DFT results

Task: estimate the r2SCAN meta-GGA result for the 12 O atoms (those within 4 Å of the defect) at interstitial H (charge -1; as H on metal; nearest metals In at 1.8 Å, In at 2.1 Å, In at 2.8 Å, Ga at 3.1 Å and In at 3.2 Å) in a-InGaZnO (In:Ga:Zn = 2:1:1) (remark: not checked against measurements; a learned potential made the glass; usually not the lowest form at this charge; without the cell's charged background, about 0.2 eV higher per unit of positive charge).
Answer: average initial-state O 1s core-level binding energy shift relative to the same atoms in the defect-free structure -0.17 eV

Task: estimate the r2SCAN meta-GGA result for the 12 non-hydroxyl O atoms (those within 4 Å of the defect) at interstitial H (charge +1; as a hydroxyl; nearest metals Zn at 2.3 Å, Ga at 2.6 Å, Ga at 2.6 Å, Zn at 2.6 Å and Zn at 2.7 Å) in amorphous Ga-Zn-O with Ga:Zn = 1:1 (remark: not checked against measurements; a learned potential made the glass; without the cell's charged background, about 0.2 eV higher per unit of positive charge).
Answer: average initial-state O 1s core-level binding energy shift relative to the same atoms in the defect-free structure 0.19 eV

Task: estimate the r2SCAN meta-GGA result for the 84 O atoms in amorphous Ga-Zn-O with Ga:Zn = 1:2 (defect-free, quenched sample 5) (remark: not checked against measurements; a learned potential made the glass).
Answer: initial-state O 1s core-electron binding energy (CEBE) relative to the mean of all O atoms, averaged across the 15 with bonds to 2 Ga and 1 Zn 0.08 eV, initial-state O 1s core-electron binding energy (CEBE) relative to the mean of all O atoms, averaged across the 7 with bonds to 2 Ga and 2 Zn 0.19 eV, average initial-state O 1s binding energy shift of the 4 atoms coordinated by 3 Ga, relative to the average over all O atoms -0.06 eV, initial-state O 1s core-electron binding energy (CEBE) relative to the mean of all O atoms, averaged across the 23 with bonds to 1 Ga and 2 Zn -0.30 eV, initial-state O 1s core-electron binding energy (CEBE) relative to the mean of all O atoms, averaged across the 24 with bonds to 1 Ga and 3 Zn 0.18 eV and average initial-state O 1s binding energy shift of the 9 atoms coordinated by 4 Zn, relative to the average over all O atoms 0.03 eV

Task: estimate the r2SCAN meta-GGA result for the 10 O atoms (those within 4 Å of the defect) at an O vacancy (charge 0; the missing O was bonded to 1 In and 2 Zn; nearest metals Zn at 1.9 Å, Zn at 2.0 Å, Ga at 2.7 Å, In at 2.7 Å and Zn at 3.5 Å) in a-InGaZnO (In:Ga:Zn = 1:1:2) (remark: not checked against measurements; a learned potential made the glass).
Answer: average initial-state O 1s core-level binding energy shift relative to the same atoms in the defect-free structure 0.13 eV

Q: What does r2SCAN meta-GGA give for the 11 O atoms (those within 4 Å of the defect) at an O vacancy holding one H (charge +1; as H on metal; the missing O was bonded to 2 In and 1 Ga; nearest metals Ga at 1.7 Å, In at 2.2 Å, In at 2.3 Å, In at 3.6 Å and In at 3.7 Å) in amorphous In-Ga-O with In:Ga = 1:1 (remark: not checked against measurements; a learned potential made the glass; without the cell's charged background, about 0.2 eV higher per unit of positive charge)?
A: The average initial-state O 1s core-level binding energy shift relative to the same atoms in the defect-free structure is 0.13 eV.

Task: estimate the r2SCAN meta-GGA result for the 11 O atoms (those within 4 Å of the defect) at an O vacancy holding one H (charge -1; as H on metal; the missing O was bonded to 2 In, 1 Ga and 1 Zn; nearest metals In at 2.1 Å, Zn at 2.1 Å, Ga at 2.3 Å, In at 2.9 Å and Ga at 3.4 Å) in a-InGaZnO (In:Ga:Zn = 2:3:1) (remark: not checked against measurements; a learned potential made the glass; it may ionize in a larger cell; metals trap two of the electrons, and in HSE06 such forms are almost never as stable as charge +1; without the cell's charged background, about 0.2 eV higher per unit of positive charge).
Answer: average initial-state O 1s core-level binding energy shift relative to the same atoms in the defect-free structure 0.09 eV

Task: estimate the r2SCAN meta-GGA result for the 13 non-hydroxyl O atoms (those within 4 Å of the defect) at interstitial H (charge -1; as a hydroxyl; nearest metals Zn at 2.5 Å, Zn at 2.5 Å, Ga at 2.6 Å, Ga at 2.6 Å and Ga at 2.9 Å) in a-InGaZnO (In:Ga:Zn = 1:2:1) (remark: not checked against measurements; a learned potential made the glass; metals trap two of the electrons, and in HSE06 such forms are almost never as stable as charge +1; includes a lasting rearrangement of the glass; without the cell's charged background, about 0.2 eV higher per unit of positive charge).
Answer: average initial-state O 1s core-level binding energy shift relative to the same atoms in the defect-free structure 0.05 eV

Task: estimate the r2SCAN meta-GGA result for the 11 non-hydroxyl O atoms (those within 4 Å of the defect) at interstitial H (charge +1; as a hydroxyl; nearest metals Zn at 2.3 Å, Zn at 2.4 Å, Zn at 2.8 Å, Zn at 2.9 Å and In at 2.9 Å) in a-InGaZnO (In:Ga:Zn = 1:3:6) (remark: not checked against measurements; a learned potential made the glass; without the cell's charged background, about 0.2 eV higher per unit of positive charge).
Answer: average initial-state O 1s core-level binding energy shift relative to the same atoms in the defect-free structure 0.12 eV